Computed values

formula  symmetry  case  theory  bulk modulus B [GPa]
tetragonal InGaP2  P-4m2, No. 115  on the lattice of InGaAs2  PBEsol  42
trigonal CdAl2SnO6  P-3m1, No. 164  -  MACE-MPA-0+D3(BJ) (machine-learned potential)  120